Computed values

## Rb3Np3SnSe8 [P2/m]
r2SCAN+rVV10 results
computed band gap including spin-orbit coupling: 0.00 eV

## hexagonal AuScSi [P$\bar{6}$m2]
HSE06 results
computed band gap including spin-orbit coupling: 0.00 eV

## rhombohedral SnIr$_8$La$_3$ [R3m]
r2SCAN results
computed band gap including spin-orbit coupling: 0.00 eV

## Y4Pt3Ga [Pmm2]
r2SCAN results
computed band gap including spin-orbit coupling: 0.00 eV

## Ta8Nb2Al [P-1]
r2SCAN results
computed band gap including spin-orbit coupling: 0.00 eV

## orthorhombic In$_3$Au$_8$La$_3$ [Immm]
r2SCAN results
computed band gap including spin-orbit coupling: 0.00 eV

## monoclinic PtNi [P2/m]
r2SCAN results
computed band gap including spin-orbit coupling: 0.00 eV
lab value: Pt0.5Ni0.5 (alloy, disordered fcc, Fm-3m): band gap = 0 eV (a metal, no gap)

## trigonal Pt$_2$MgYSi$_2$ [P$\bar{3}$m1]
r2SCAN results
computed band gap including spin-orbit coupling: 0.00 eV

## InSnSb [Cm]
r2SCAN+rVV10 results
computed band gap including spin-orbit coupling: 0.00 eV

## orthorhombic Pb$_2$Pt$_3$Se$_2$ [Cmcm]
HSE06 results
computed band gap including spin-orbit coupling: 0.00 eV

## tetragonal InPt$_4$MgSc$_2$ [P4/mmm]
r2SCAN results
computed band gap including spin-orbit coupling: 0.00 eV

## rhombohedral SnGaTe [R$\bar{3}$m]
HSE06 results
computed band gap including spin-orbit coupling: 0.00 eV

## monoclinic AmBi$_3$S$_6$ [P2$_1$/m]
r2SCAN+rVV10 results
computed band gap including spin-orbit coupling: 0.00 eV

## MgZr4Te8 [C2/m]
HSE06 results
computed band gap including spin-orbit coupling: 0.00 eV

## tetragonal RuMnNbTa [P4mm]
r2SCAN results
computed band gap including spin-orbit coupling: 0.00 eV

## orthorhombic CuTlSbS$_3$ [Cmcm]
r2SCAN results
computed band gap including spin-orbit coupling: 0.00 eV